Simulation summary

Task: estimate the RPBE result for a regular As-As bond near the interface of Al2O3 on As-terminated GaAs(001) (1.5 Å into the GaAs from interface 2, the lower As-terminated (001) face of GaAs against Al2O3, total charge 0, reaction: As-As + H2O → As-OH + H-As) (remark: one path at one site in one model; may include a change elsewhere in the stack; more than one step, with one saddle converged; not checked against measurements).
Answer: forward barrier 2.44 eV and reverse barrier 1.31 eV

Task: estimate the r2SCAN meta-GGA result for oxygen vacancy near the a-Hf0.5Zr0.5O2/a-SiO2 interface (0.3 Å into the amorphous Hf0.5Zr0.5O2 from interface 1, total charge 0, reaction: the O vacancy + H2 → 2 H on its cations) (remark: one path at one site in one model; the H2 is bound to the site; the reactants have a lower arrangement; not checked against measurements).
Answer: forward barrier 0.10 eV and reaction energy (final less initial state) -1.14 eV

Q: What does r2SCAN+rVV10 give for HfO2/Si(001) interface with a nearby oxygen vacancy (1.1 Å into the amorphous HfO2 from interface 1, the upper (001) face of Si against HfO2, total charge 0, reaction: the O vacancy + H2 → 2 H on its cations) (remark: one path at one site in one model; the bonds that change differ from those named; more than one step, with one saddle converged; the reactants have a lower arrangement; not checked against measurements)?
A: The forward barrier is 0.55 eV.

Q: What does r2SCAN+rVV10 give for a Si dangling bond (backed by three Si) near the interface of HfSiO4 on Si(001) (0.5 Å into the Si from interface 2, the lower (001) face of Si against HfSiO4, total charge 0, reaction: Si• + HCl → Si-Cl + H) (remark: one path at one site in one model; a route with other bond changes is lower; the released atom ends up bonded, not free; not checked against measurements)?
A: The forward barrier is 0.53 eV and the reverse barrier is 1.83 eV.

Task: estimate the RPBE result for a near-interface Si-O bond (regular, non-defective) in SiO2 on polar-face 4H-SiC (1.7 Å into the amorphous SiO2 from interface 1, the Si face, (0001), of 4H-SiC against SiO2, total charge 0, reaction: among the atoms of Si-O + HF, a step that breaks F-H and forms Si-F and O-H) (remark: one path at one site in one model; a more direct path may be much lower; not checked against measurements).
Answer: forward barrier 0.92 eV and reverse barrier 0.19 eV

Task: estimate the HISS result for a near-interface Ga dangling bond backed by three N, SiO2 on the polar faces of Al0.25Ga0.75N (0.6 Å into the Al0.25Ga0.75N from interface 1, the metal face, (0001), of Al0.25Ga0.75N against SiO2, total charge 0, reaction: among the atoms of Ga-H + H2O, a step that breaks Ga-H, Ga-O and O-H and forms Al-O, Ga-O and H-H) (remark: one path at one site in one model; a more direct path may be much lower; may include a change elsewhere in the stack; not checked against measurements).
Answer: forward barrier 1.44 eV and reverse barrier 0.30 eV

Task: estimate the r2SCAN+rVV10 result for silicon dangling bond with two Si neighbors and one O neighbor, near the interface between Si(001) and Al2O3 (0.6 Å into the Si from interface 2, the lower (001) face of Si against Al2O3, total charge 0, reaction: Si-H + HF → Si-F + H2) (remark: one path at one site in one model; not checked against measurements).
Answer: forward barrier 0.46 eV, reverse barrier 1.65 eV and reaction energy (final less initial state) -1.19 eV

Task: estimate the HSE06 hybrid DFT result for a Si dangling bond (backed by three Si, a centre of the Pb family) near the interface of SiO2 layer on Si(001) (model no. 2) (1.1 Å into the Si from interface 1, total charge -1, reaction: Si-H → H in one of that atom's back bonds) (remark: one path at one site in one model; a carrier stays in the bands, so the reacting atoms have another charge; this method missed its lab check).
Answer: forward barrier 1.70 eV, reverse barrier 0.23 eV and reaction energy (final less initial state) 1.47 eV

Task: estimate the HISS result for an O vacancy near the Al2O3/cation-terminated In0.5Ga0.5As(001) interface (2.0 Å into the amorphous Al2O3 from interface 1, the upper cation-terminated (001) face of In0.5Ga0.5As against Al2O3, total charge +2, reaction: H in the O vacancy + H on a nearby anion → the vacancy + H2) (remark: one path at one site in one model; not checked against measurements).
Answer: forward barrier 1.72 eV, reverse barrier 0.96 eV and reaction energy (final less initial state) 0.75 eV

Task: estimate the HSE06 hybrid DFT result for oxygen vacancy near the a-La2O3/a-HfO2 interface (2.3 Å into the amorphous HfO2 from interface 1, total charge +1, reaction: H in the O vacancy → the vacancy + H on a nearby anion) (remark: one path at one site in one model; not checked against measurements).
Answer: forward barrier 3.42 eV, reverse barrier 0.13 eV and reaction energy (final less initial state) 3.29 eV

Task: estimate the r2SCAN meta-GGA result for a near-interface Ga dangling bond backed by three N, SiO2 on the polar faces of GaN (0.7 Å into the GaN from interface 1, the Ga face, (0001), of GaN against SiO2, total charge 0, reaction: among the atoms of Ga• + H2S, a step that breaks Ga-O, Ga-O and S-H and forms Ga-H and Ga-S) (remark: one path at one site in one model; a more direct path may be much lower; the top is that of the reactants' approach, before the bond breaks; not checked against measurements).
Answer: forward barrier 0.58 eV and reverse barrier 1.72 eV

Task: estimate the HISS result for an oxygen vacancy (V_O) in the vicinity of the β-Ga2O3(-201)/amorphous SiO2 interface (5.1 Å into the amorphous SiO2 from interface 1, total charge +1, reaction: Si-H-Si → Si-Si + H on a nearby anion) (remark: one path at one site in one model; not checked against measurements).
Answer: forward barrier 2.67 eV

Task: estimate the HSE06 hybrid DFT result for a silicon dangling bond backed by two Si and one Ge near the interface of HfO2/SiO2 on Si0.75Ge0.25(001) biaxially strained to Si (0.4 Å into the Si0.75Ge0.25 from interface 1, the upper (001) face of Si0.75Ge0.25 against SiO2, total charge 0, reaction: Si• + NH3 → Si-NH2 + H) (remark: one path at one site in one model; the bonds that change differ from those named; the released atom ends up bonded, not free; not checked against measurements).
Answer: forward barrier 1.57 eV